Computed values

EuAlH5 (P212121)
functional: r2SCAN
electron effective mass: 0.65 mₑ